DFT results

At the LDA level, zinc-blende indium(III) nitride(110) surface (5.4-Å-thick slab) shows an electron affinity of 4.96 eV. Experiment gives InN (P63mc) an electron affinity of 5.8 eV (approximate).

According to LDA, a 2D form of Zr2Sn2Se5S3 (remark: doubtful: it includes the strain energy of another functional's geometry) has an energy of mixing from ZrSnS4 and ZrSnSe4 as such sheets of -4.152 meV/atom.